{"formula": "CoSi₂", "case": "close-packed step with a triangular microfacet (type B) between (111) terraces, CaF₂ structure, non-reconstructed, from vicinal (553) with monolayer steps separated by 14.1 Å terraces, complete Si–Co–Si sandwich on top, step-edge termination with the third lowest PBEsol energy midway between the Si-rich and Co-rich limits, fewest neighbors on Co (4), 1 fewer Si per edge repeat than bulk and terraces account for", "xc": "r²SCAN+rVV10 on rescaled PBEsol geometries", "remark": "run without spin, though a magnetic state lies lower; such dipoles came out smaller than the few measured ones", "step dipole moment per period (positive if it lowers the work function) [D]": 0.579}
{"formula": "Ru", "sg": "#194", "case": "step running along [1̄21̄0] that results from misorientation towards (0001) on the (101̄1) surface, single-height step modelled by the stepped (101̄2) surface without reconstruction, terraces 6.0 Å across ending in two closely spaced planes, edge termination ranked second in stability by PBEsol, whose most undercoordinated atom is 7-coordinate Ru", "xc": "RPBE on rescaled PBEsol geometries", "remark": "such dipoles came out smaller than the few measured ones", "step dipole moment per period (positive if it lowers the work function) [D]": 0.192}
{"formula": "NiSi2", "case": "B step (close-packed, with a triangular microfacet) on the (111) surface, fluorite structure, unreconstructed, terrace ending in a whole Si-Ni-Si layer, one layer high, from the vicinal (110) surface with terraces 4.4 Å wide, third lowest-energy edge termination in PBEsol at midway chemical potentials, whose least coordinated atom is Si with 3 neighbours, with 1 more Si atom per period than the crystal and its terraces would have", "xc": "LDA on rescaled PBEsol geometries", "remark": "such dipoles came out smaller than the few measured ones", "step dipole moment per period (positive if it lowers the work function) [D]": -0.183}
{"formula": "AlRu", "sg": "#221", "case": "surface step with line direction [001] on the (110) plane, single-height unreconstructed steps separated by 10.5 Å terraces on (320), edge termination ranked second in stability by PBEsol at the centre of the chemical potential window, lowest coordination number 8 on Ru, 0.5 Al atoms missing per period with respect to bulk and terraces", "xc": "r²SCAN+rVV10 on rescaled PBEsol geometries", "remark": "run without spin, though a magnetic state lies lower; such dipoles came out smaller than the few measured ones", "step dipole moment per period (positive if it lowers the work function) [D]": 0.190}